Calculated properties

compound & space group & system & theory & remark & isotropic component of the ⁹¹Zr hyperfine tensor [MHz] \\
\hline
ZrHfO4 & Pc, No. 7 & F_O–N_O center, polar orthorhombic phase, Hf and Zr in alternate (001) planes, charge -1, spin 1/2, on the O site with 1 Hf and 2 Zr at a mean 2.11 Å and the O site with 2 Hf and 2 Zr at a mean 2.19 Å, about C1 symmetry, nucleus: Zr with 6 O at 2.11 to 2.41 Å and 1 F at 2.17 Å, with the most spin & HSE06 & hardly checked against measurements for such a metal; much of the isotropic part may be the PAW potential's error; the isotropic part is numerically unsure by about 3 MHz; the orbital term is left out, and may be large; the isotropic part lacks core polarization & 81.3 \\
m-HfO2 & - & La_Hf–Zr_Hf center, charge 0, spin 1/2, about C1 symmetry, nucleus: Zr with 7 O at 1.97 to 2.27 Å, part of the defect, 3.89 Å from the atom with the most spin & HSE06 & the isotropic part is numerically unsure by about 3 MHz; the isotropic part lacks core polarization & 0.14 \\
monoclinic ZrO2 & P2_1/c, No. 14 & Sr_Zr defect, charge -1, spin 1/2, about C1 symmetry, nucleus: Zr with 7 O at 2.05 to 2.26 Å, 6.83 Å from the atom with the most spin & PBEsol on HSE06 geometries & this charge is never the stable one; the isotropic part is numerically unsure by about 3 MHz; the isotropic part lacks core polarization & -2.40 \\
wurtzite AlN & - & Zn_Al–Zr_Al center, charge -1, spin 1/2, about Cs symmetry, nucleus: Zr with 5 N at 1.99 to 2.70 Å, part of the defect and with the most spin & PBEsol on HSE06 geometries & hardly checked against measurements for such a metal; much of the isotropic part may be the PAW potential's error; the isotropic part is numerically unsure by about 3 MHz; the orbital term is left out, and may be large; the isotropic part lacks core polarization & 68.1 \\
zircon-type ZrSiO4 & - & Y_Zr–V_O center, charge 0, spin 1/2, about Cs symmetry, nucleus: Zr with 7 O at 2.08 to 2.25 Å, 3.14 Å from the atom with the most spin & HSE06 & this charge is never the stable one; the isotropic part is numerically unsure by about 3 MHz; the isotropic part lacks core polarization & 4.58 \\